## Sr2AlTiS5 [Cmc21]
DFT (r2SCAN) results
mean Bader atomic volume of strontium: 18.3 Å^3
mean Bader atomic volume of aluminum: 5.1 Å^3
mean Bader atomic volume of titanium: 10.4 Å^3
mean Bader atomic volume of sulfur: 29.7 Å^3

## LaYCu2Ge2 [P-3m1]
DFT (r2SCAN) results
mean Bader atomic volume of lanthanum: 22.6 Å^3
mean Bader atomic volume of yttrium: 15.4 Å^3
mean Bader atomic volume of copper: 17.4 Å^3
mean Bader atomic volume of germanium: 25.1 Å^3

## CaLuAgS3 [C2/m]
DFT (r2SCAN) results
mean Bader atomic volume of silver: 19.5 Å^3
mean Bader atomic volume of calcium: 14.0 Å^3
mean Bader atomic volume of lutetium: 13.7 Å^3
mean Bader atomic volume of sulfur: 27.2 Å^3

## V4Ni2Rh3 [C2/m]
DFT (r2SCAN) results
mean Bader atomic volume of vanadium: 10.0 Å^3
mean Bader atomic volume of nickel: 12.5 Å^3
mean Bader atomic volume of rhodium: 16.8 Å^3

## YAgAs2 [Pnma]
DFT (r2SCAN) results
mean Bader atomic volume of yttrium: 15.4 Å^3
mean Bader atomic volume of silver: 17.9 Å^3
mean Bader atomic volume of arsenic: 24.7 Å^3

## Mg5TaIr6 [Immm]
DFT (r2SCAN) results
mean Bader atomic volume of magnesium: 4.8 Å^3
mean Bader atomic volume of tantalum: 11.8 Å^3
mean Bader atomic volume of iridium: 23.9 Å^3

## CoO [R-3m]
r2SCAN+U results
mean Bader atomic volume of cobalt: 8.7 Å^3
mean Bader atomic volume of oxygen: 10.6 Å^3

## Mo2Rh3Pt3 [Pm]
DFT (r2SCAN) results
mean Bader atomic volume of molybdenum: 12.4 Å^3
mean Bader atomic volume of rhodium: 14.3 Å^3
mean Bader atomic volume of platinum: 16.4 Å^3

## ScHfZr2P4 [P2/m]
DFT (r2SCAN) results
mean Bader atomic volume of scandium: 10.4 Å^3
mean Bader atomic volume of hafnium: 13.3 Å^3
mean Bader atomic volume of zirconium: 13.6 Å^3
mean Bader atomic volume of phosphorus: 24.0 Å^3

## VFe4Pd5 [P4/mmm]
DFT (r2SCAN) results
mean Bader atomic volume of vanadium: 10.5 Å^3
mean Bader atomic volume of iron: 11.2 Å^3
mean Bader atomic volume of palladium: 16.4 Å^3

## Na5EuTaP4 [Cc]
DFT (r2SCAN) results
mean Bader atomic volume of sodium: 10.7 Å^3
mean Bader atomic volume of europium: 21.6 Å^3
mean Bader atomic volume of tantalum: 16.2 Å^3
mean Bader atomic volume of phosphorus: 44.0 Å^3

## Rb3Li2VF8 [P-3m1]
r2SCAN+U results
mean Bader atomic volume of rubidium: 25.6 Å^3
mean Bader atomic volume of lithium: 2.9 Å^3
mean Bader atomic volume of vanadium: 7.6 Å^3
mean Bader atomic volume of fluorine: 16.3 Å^3

## CdC6O4Cl2·3H2O [C2/c]
r2SCAN+rVV10 results
mean Bader atomic volume of cadmium: 15.1 Å^3
mean Bader atomic volume of hydrogen: 1.9 Å^3
mean Bader atomic volume of carbon: 7.7 Å^3
mean Bader atomic volume of oxygen: 16.3 Å^3
mean Bader atomic volume of chlorine: 26.6 Å^3

## Ag2FeCrO4 [P-3m1]
r2SCAN+U results
mean Bader atomic volume of silver: 18.1 Å^3
mean Bader atomic volume of iron: 7.5 Å^3
mean Bader atomic volume of chromium: 7.8 Å^3
mean Bader atomic volume of oxygen: 11.6 Å^3

## Ca3Cu3Al8 [C2/m]
DFT (r2SCAN) results
mean Bader atomic volume of calcium: 13.4 Å^3
mean Bader atomic volume of copper: 24.2 Å^3
mean Bader atomic volume of aluminum: 18.0 Å^3

## Dy6Mn23 [Fm-3m]
DFT (r2SCAN) results
mean Bader atomic volume of dysprosium: 19.9 Å^3
mean Bader atomic volume of manganese: 17.1 Å^3